r²SCAN predicts that a Si DB (Si_3 back-bonded) near SiO$_2$/Si$_{0.75}$Ge$_{0.25}$(001), with Si$_{0.75}$Ge$_{0.25}$ strained to Si (0.8 Å into the Si0.75Ge0.25 from interface 2, total charge +1, reaction: Si-H + H in a bond of the channel → bare Si + H2) (remark: one path at one site in one model; the same calculation in HSE06 missed its lab check) has an activated-complex energy relative to an isolated uncharged dangling bond, H$_2$ in vacuum and a hole at the Si$_{0.75}$Ge$_{0.25}$ valence-band top of 0.96 eV and an energy of the reaction end point, taking the isolated charge-neutral dangling bond plus H$_2$(g) plus a hole at the Si$_{0.75}$Ge$_{0.25}$ VBM as zero of 0.61 eV.